SCAN gives a neutral Bi-on-Te antisite (next to 3 Bi and 3 Sb) in a sheet of BiSbTe3 (20-atom cell) a work function Φ of 5.17 eV.